| formula | symmetry | system | method | remark | result | lab value |
|---|---|---|---|---|---|---|
| Si₄Ge₃C | P3m1 | - | DFT-LDA | doubtful: the cell and its end members may not have kept one structure | enthalpy of mixing ΔH_mix from the P63mc end members SiC and SiGe 331.8 meV atom⁻¹ | - |
| MnSnGe | P4/nmm | - | DFT (PBE) | not the ground state | V/N 18.8 Å³/atom | - |
| ordered InGa₀.₅Al₀.₅O₃ | P-6m2 | Ge_Al, site fraction 1/4 | DFT (PBEsol) | - | ΔE_sub 4.46 eV | - |
| Ge₂Sb₂Te₅ (GST) | Cm | (0 1 0) surface, film thickness 12.2 Å | WC | - | theoretical energy band gap 0.54 eV | bulk Ge2Sb2Te5 (phase not stated): optical gap 0.5 eV (polycrystal, optical absorption) |
| ordered In₀.₅Ga₀.₅As₀.₅Sb₀.₅ | R3m | Vac_Sb[0], 28-atom simulation cell | DFT (PBE) | doubtful: the moment doesn't fit the electron count, so bands are partly filled on this k-mesh | theoretical largest E_g near the Fermi energy 0.426 eV; theoretical ε(lowest unoccupied) − ε(highest occupied) 0.000 eV | - |
| AlIn5As6 | Cm | - | DFT (PBEsol) | - | formation energy per atom -0.23 eV per atom | - |
| GeTiO₃ | - | Bi_Ge in a sheet, site fraction 1/6 | DFT-LDA | doubtful | ionization potential (IP) 3.38 eV | - |
| Ga₂NAs | P-4m2 | Vac_As[0], 32-atom simulation cell | DFT (PBEsol) | - | average outward displacement of the defect's nearest neighbors -0.315 Å; maximum host-atom displacement 0.504 Å | - |
| ordered HgS₀.₅Te₀.₅(11-20) slab | P3m1 | film thickness 8.8 Å | MACE-MPA-0 (machine-learned potential) | - | E_surf 0.04 J/m² | - |
| GeBi₂Te₄ | R3m | 2D sheet, 1 monolayer | DFT-LDA | - | theoretical direct gap E_g,dir 0.643 eV | bulk GeBi2Te4 (R-3m): band gap 0.23 eV |
| ordered Zr₀.₅Ti₀.₅Se₂ | P2/m | 2D sheet, 4 monolayers | PBE+D3(BJ) | - | work function φ 5.35 eV | - |
| ordered Zn₀.₅Hg₀.₅Se₀.₅Te₀.₅(11-20) slab | R3m | film thickness 4.4 Å | PET-OMAD-S (machine-learned potential) | - | E_surf 0.14 J/m² | - |